[rev-vdW-DF2] a-SiO2 surface at a coverage of 4.1 OH/nm², band of the Si-O stretch of OH bonded to Si (mixed with the bend of OH bonded to Si; motion of the slab's own bonds; the lower in wavenumber of 2 such; one mode per cell) at the reacting site before the step O-H* + (O)2MoCl3* → (O)3MoCl2* + HCl (earlier: MoCl5 binds at O-H and loses Cl as HCl, then the grafted group loses Cl as HCl to another O-H), 1.5 nm² per periodic cell (remark: one small patch, and a learned potential made the glass): mean bond distance of the stretching bonds = 1.646 Å